Simulation summary

With rev-vdW-DF2, we obtain for Al(CH3CH(CH2)CH3)F2 adsorbed on Al/Ru-terminated RuAl(110) a shortest interfacial Al–Ru bond, adsorbate Al to surface Ru of 2.50 angstrom, a shortest Al-Al bond length at the adsorbate/surface interface of 2.88 angstrom, a shortest interfacial C–Ru bond, adsorbate C to surface Ru of 2.31 angstrom, a shortest interfacial H–Ru bond, adsorbate H to surface Ru of 1.92 angstrom, a length of the Al–C bond in the adsorbed state of 2.31 angstrom and a length of the Al–H bond in the adsorbed state of 2.01 angstrom.